Simulation summary

K2NiF4-type Sr2VO4 / r2SCAN / E_form: -3.04 eV/atom
MnCo2Sn3 in Cmmm, No. 65 / r2SCAN / E_form: -0.01 eV/atom
OsGe in P2_13, No. 198 / r2SCAN / E_form: 0.12 eV/atom
InGaSeS2 in Cmc21 / r2SCAN+rVV10 / E_form: -0.77 eV/atom
β-potassium tetrafluoroargentate(II) / r2SCAN / E_form: -2.30 eV/atom
Hf3ZrZnGa11 in P4mm, No. 99 / r2SCAN / E_form: -0.43 eV/atom
Y3Ni in Pnma, No. 62 / r2SCAN / E_form: -0.21 eV/atom
ZrCoGe in Pnma, No. 62 / r2SCAN / E_form: -0.69 eV/atom